Simulation summary

Q: What does r2SCANh give for the sodium silver gold fluoride Na3Ag2AuF6 [C2/m, monoclinic] (-0.8% biaxial strain in the (001) plane)?
A: The calculated band gap is 3.16 eV.